Computed values

When Ag8VS6 (Pmn21) is calculated with DFT-r2SCAN, the mean Bader charge (Ag) is 0.39 e, the mean Bader charge (V) is 1.56 e and the mean Bader charge (S) is -0.78 e.
When Y6Ge3AsS2 (C2/m) is calculated with DFT-r2SCAN, the mean Bader charge (Y) is 1.76 e, the mean Bader charge (Ge) is -1.91 e, the mean Bader charge (As) is -1.81 e and the mean Bader charge (S) is -1.53 e.
When FeRuIr4 (Cmc2_1) is calculated with DFT-r2SCAN, the mean Bader charge (Fe) is 0.74 e, the mean Bader charge (Ru) is 0.12 e and the mean Bader charge (Ir) is -0.22 e.
When LaTaN3 (C2/m) is calculated with DFT-r2SCAN, the mean Bader charge (La) is 1.97 e, the mean Bader charge (Ta) is 2.53 e and the mean Bader charge (N) is -1.50 e.
We ran DFT-r2SCAN on TaRh6Pt5 (Cmmm) and found that its mean Bader charge (Ta) is 1.73 e, its mean Bader charge (Rh) is -0.01 e and its mean Bader charge (Pt) is -0.34 e.
When SrCu2O3 (Cmmm) is calculated with DFT-r2SCAN, the mean Bader charge (Sr) is 1.60 e, the mean Bader charge (Cu) is 1.05 e and the mean Bader charge (O) is -1.23 e.
We ran DFT-r2SCAN on Pt2InGe (Pmmn) and found that its mean Bader charge (Pt) is -0.77 e, its mean Bader charge (In) is 0.85 e and its mean Bader charge (Ge) is 0.69 e.
We ran r²SCAN+rVV10 on Cs2PbBr2F2 (I4/mmm) and found that its mean Bader charge (Cs) is 0.85 e, its mean Bader charge (Pb) is 1.43 e, its mean Bader charge (Br) is -0.74 e and its mean Bader charge (F) is -0.83 e.